Calculated properties

At the HSE06 with charged-cell correction level, Al/Ge co-doped 4H-SiC (N_Al = 10^20.5 cm⁻³, N_Ge = 10^19.8 cm⁻³, T_growth = 2200 °C, anion share = 1) shows an acceptor level of 0.213 eV. At the VASP (PBEsol with hybrid band edges) level, a cubic solid solution of 30% AlN in GaN doped with magnesium to 10^16 cm⁻³ and grown at an anion share of 0.7 and a temperature of 750 °C shows an acceptor level of 0.222 eV. At the VASP (PBEsol) level, 10^20.1 cm⁻³ Zn-doped CuGaSe₂ from growth at 950 °C, Cu share 0.9 and anion share 1 shows an acceptor level of 0.0408 eV and a supersaturation of -0.473 eV. According to HSE (33% exact exchange) with PBEsol spin-orbit shift, a solid solution of 8 mol% MgTe in CdTe, Na-doped at a level of 10^17 cm⁻³, after growth at 800 °C with anion share 0.65 has an acceptor level of 0.0682 eV. According to our DFT code (r²SCAN), Cu2O, doped with 10^19.9 cm⁻³ Na, grown at 700 °C with anion share 0.6 and 10^−2 bar of hydrogen, annealed at 600 °C (remark: hydrogen from H2 or its compound with the anion, whichever gives it the lower chemical potential) has an acceptor level of 0.145 eV and a log10 of the compensating charge per cm³ of 14.71. At the HSE (33% exact exchange) with PBEsol spin-orbit shift level, GaAs, doped with 10^18.4 cm⁻³ Zn, grown at 400 °C with anion share 0.6 shows an acceptor level of 0.0236 eV. According to HSE (33% exact exchange) with PBEsol spin-orbit shift, GaSb with 40% AlSb, doped with 10^19.91 cm⁻³ Be, grown at 700 °C with anion share 1 and 10^−3 bar of hydrogen, annealed at 350 °C has an acceptor level of 0.0184 eV. At the HSE (33% exact exchange) with PBEsol spin-orbit shift level, phosphorus-doped CdTe with a dopant concentration of 10^17.2 cm⁻³, grown at 1000 °C and anion share 0.5 shows an acceptor level of 0.0498 eV. According to HSE (33% exact exchange) with PBEsol spin-orbit shift, zinc-doped GaSb with a dopant concentration of 10^20.56 cm⁻³, annealed at 350 °C after growth at 700 °C, an anion share of 0.6 and a hydrogen partial pressure of 10^−3 bar has an acceptor level of 0.0106 eV. According to HSE (33% exact exchange), SnSe, doped with 10^18.8 cm⁻³ Na, grown at 400 °C with anion share 1 has an acceptor level of 0.00300 eV. According to HSE06 defect energies, cadmium-doped InSe with a dopant concentration of 10^17.5 cm⁻³, grown at 600 °C and anion share 0.6 has an acceptor level of 0.137 eV. According to HSE (33% exact exchange) with charged-cell correction, gallium-doped GeO₂ with a dopant concentration of 10^15 cm⁻³, annealed at 1025 °C after growth at 1150 °C, an anion share of 1 and a hydrogen partial pressure of 10^0 bar (remark: hydrogen from H2 or its compound with the anion, whichever gives it the lower chemical potential) has an acceptor level of 0.682 eV. At the HSE (33% exact exchange) level, magnesium-doped GaN with a dopant concentration of 10^15 cm⁻³, grown at 850 °C and anion share 1 shows an acceptor level of 0.461 eV. According to VASP (PBEsol with hybrid band edges), a solid solution of 2 mol% GaN in AlN, Mg-doped at a level of 10^15 cm⁻³, grown under hydrogen (10^0 bar, 1275 °C, anion share 1) and thermally annealed at 1275 °C (remark: hydrogen from H2 or its compound with the anion, whichever gives it the lower chemical potential) has an acceptor level of 1.20 eV. According to HSE (33% exact exchange), SnS with 50% SnSe, doped with 10^19.04 cm⁻³ Tl, grown at 300 °C with anion share 1 has an acceptor level of 0.00231 eV. At the HSE (33% exact exchange) with PBEsol spin-orbit shift level, beryllium-doped GaAs with a dopant concentration of 10^18.33 cm⁻³, grown at 500 °C and anion share 0.5 shows an acceptor level of 0.0205 eV.